First-principles data

We ran hybrid DFT (HSE06) on F at the O position (next to 1 Cu and 1 Mo) in CuMoO₄-III (sublattice concentration 1/16) (remark: not the ground state) and found that its calculated E_gap (HOMO-LUMO) is 0.000 eV, its net spin magnetisation per cell is 3 μ_B and its maximum local spin moment is 0.732 μ_B. When a neutral vacant Pd site in Tl₂PdBr₄ [P4/mmm, #123] (28 atoms per supercell) is calculated with hybrid DFT (HSE06), the calculated E_gap (HOMO-LUMO) is 0.000 eV. When N at the O position (site 1 of 6) in ordered Zr₀.₇₅Hf₀.₂₅O₂ [Pmm2, #25] (with 6.25% nitrogen) is calculated with DFT-PBEsol, the calculated E_gap (HOMO-LUMO) is 1.062 eV. We ran DFT (LDA) on Ga₂Al₂NP₃ [P3m1, #156] and found that its calculated E_gap (HOMO-LUMO) is 0.111 eV. We ran hybrid DFT (HSE06) on a neutral Cu-on-Li antisite in Li2Cu2TeO6 [C2/m] (33-atom cell) and found that its calculated E_gap (HOMO-LUMO) is 1.255 eV, its net spin magnetisation per cell is 0.000 μ_B and its maximum local spin moment is 0.737 μ_B. We ran hybrid DFT (HSE06) on Sb at the P position (site 1 of 4) in Ga₇N₂P₄As [Cm, #8] (sublattice concentration 1/12) (remark: doubtful: the cell isn't fully relaxed) and found that its calculated E_gap (HOMO-LUMO) is 0.082 eV. When Li at the Na position in NaBiF₆ [R-3, #148] (sublattice concentration 1/4) is calculated with DSH, the calculated E_gap (HOMO-LUMO) is 9.221 eV. When Cr at the W position (next to 6 Te) in ordered W₀.₅Mo₀.₅S₀.₂₅Te₁.₇₅ [P3m1, #156] (sublattice concentration 1/6) is calculated with optPBE-vdW, the calculated E_gap (HOMO-LUMO) is 0.134 eV. We ran hybrid DFT (HSE06) on a neutral vacant Na site in antifluorite Na₂Se [Fm-3m, #225] (24 atoms per supercell) (remark: doubtful: the cell's symmetry or starting geometry may have kept it from a lower structure) and found that its calculated E_gap (HOMO-LUMO) is 0.000 eV. When RbAgHgSe₂ [C2/m, #12] is calculated with DFT (LDA), the calculated E_gap (HOMO-LUMO) is 0.000 eV. When a neutral Li-on-Cu antisite in Li₅CuO₄ [C2/m, #12] (40 atoms per supercell) is calculated with HISS, the calculated E_gap (HOMO-LUMO) is 2.790 eV, the net spin magnetisation per cell is 2 μ_B and the maximum local spin moment is 0.467 μ_B. We ran WC on ordered InP₀.₆₂₅Sb₀.₃₇₅ [Cm, #8] and found that its calculated E_gap (HOMO-LUMO) is 0.000 eV. When As at the Se position in ordered WSe₀.₅Te₁.₅ [P-3m1, #164] (sublattice concentration 1/8) is calculated with DD-r2SCANH (remark: doubtful: the step to a band edge, which was taken from another method's bands, may not hold here), the calculated E_gap (HOMO-LUMO) is 0.000 eV. We ran r2SCAN+rVV10 on As at the S position (site 3 of 3) in Hf₂PtS₆ [P-3m1, #164] (sublattice concentration 1/24) and found that its calculated E_gap (HOMO-LUMO) is 0.000 eV. When Bi substituting for Te in AgHg2InTe4 [I-42m] (1 in 16) is calculated with GAM, the calculated E_gap (HOMO-LUMO) is 0.000 eV. When Co at the Sn position in rock salt SnSe (with 12.5% cobalt) is calculated with hybrid DFT (HSE06) (remark: doubtful: the moment doesn't fit the electron count, so bands are partly filled on this k-mesh), the calculated E_gap (HOMO-LUMO) is 0.000 eV, the net spin magnetisation per cell is 2.251 μ_B and the maximum local spin moment is 1.947 μ_B. We ran DD-PBE0 on a neutral vacant Zn site (site 4 of 6) in Zn₃SSe₂ [P3m1, #156] (36 atoms per supercell) and found that its calculated E_gap (HOMO-LUMO) is 0.000 eV. When P at the Ge position (site 1 of 5) in Sn₅Ge₅Si₂ [P3m1, #156] (sublattice concentration 1/15) is calculated with hybrid DFT (HSE06), the calculated E_gap (HOMO-LUMO) is 0.000 eV. When a neutral vacant Te site (site 5 of 9) in InSb₅Te₉ [P3m1, #156] (45 atoms per supercell) is calculated with r2SCAN+D3(BJ), the calculated E_gap (HOMO-LUMO) is 0.000 eV. When a neutral vacant Te site (site 1 of 4) in RbSc₅Te₈ [C2/m, #12] (28 atoms per supercell) is calculated with hybrid DFT (HSE06), the calculated E_gap (HOMO-LUMO) is 0.000 eV. We ran WC on a neutral vacant O site (4-fold site) in Mg₂V₂O₇ [C2/m, #12] (33 atoms per supercell) and found that its calculated E_gap (HOMO-LUMO) is 0.123 eV. We ran DFT-PBEsol on Si at the Bi position in Mg₂BiPO₆ [Cmcm, #63] (sublattice concentration 1/4) and found that its calculated E_gap (HOMO-LUMO) is 1.432 eV. We ran hybrid DFT (HSE06) on vanadium at the Ge position in GeSi₂O₆ [C2/c, #15] (sublattice concentration 1/4) and found that its calculated E_gap (HOMO-LUMO) is 3.095 eV, its net spin magnetisation per cell is 1 μ_B and its maximum local spin moment is 0.947 μ_B. We ran DFT (r2SCAN) on a neutral S vacancy (site 2 of 5) in Pb7S5SeTe [Imm2] (28-atom cell) and found that its calculated E_gap (HOMO-LUMO) is 0.071 eV.